Within DFT (r2SCAN), LaScS3 [Pnma] is found to have a lattice thermal conductivity along the a axis at 300 K from the Boltzmann transport equation with r2SCAN of 2.68 W m-1 K-1, a b-axis lattice thermal conductivity at 300 K from the Boltzmann transport equation with r2SCAN of 2.44 W m-1 K-1, a c-axis κ_lat at 300 K from first-principles Boltzmann transport (r²SCAN) of 2.09 W m-1 K-1, a κ-weighted median phonon MFP (r2SCAN, BTE, 300 K) of 31.1 nm, a r2SCAN-BTE orientationally averaged lattice thermal conductivity at 300 K in the isotopically pure limit of 2.42 W m-1 K-1 and a fractional four-phonon contribution to the inverse lifetime of heat-carrying phonons at 300 K from Boltzmann transport theory at the r2SCAN level of 10.5 %.